First-principles data

Formula	Symmetry	Method	Result
orthorhombic Mg23ZnSb4As4N8	Pmm2	r2SCAN meta-GGA	density 4.06 g/cm³; energy above competing phases 22 meV/atom; cohesive energy 3.30 eV/atom
rhombohedral CoIr2Pd	R3m	r2SCAN meta-GGA	density 16.68 g/cm³; energy above competing phases 91 meV/atom; cohesive energy 5.69 eV/atom; states at Fermi level 1.06 per eV per atom
cubic YbNiH3	Pm-3m	r2SCAN meta-GGA	density 9.20 g/cm³; energy above competing phases 13 meV/atom; cohesive energy 3.28 eV/atom; states at Fermi level 0.43 per eV per atom
tetragonal Sr3La8Al16Th5O48	I-42m	r2SCAN meta-GGA	density 7.14 g/cm³; energy above competing phases 64 meV/atom; cohesive energy 6.80 eV/atom; states at Fermi level 0.13 per eV per atom
tetragonal SbO(AsO4)	P41212	r2SCAN meta-GGA	density 4.52 g/cm³; energy above competing phases -71 meV/atom; cohesive energy 4.14 eV/atom
Zr3NiSi3	C2/m	r2SCAN meta-GGA	density 6.00 g/cm³; energy above competing phases -4 meV/atom; cohesive energy 6.07 eV/atom; states at Fermi level 0.44 per eV per atom
tetragonal Ni13Pt11	I4/mmm	r2SCAN meta-GGA	density 15.49 g/cm³; energy above competing phases 2 meV/atom; cohesive energy 5.25 eV/atom; states at Fermi level 0.89 per eV per atom
KNa3Ga4Te8	P21	r²SCAN+rVV10	density 4.52 g/cm³; energy above competing phases 25 meV/atom; cohesive energy 2.99 eV/atom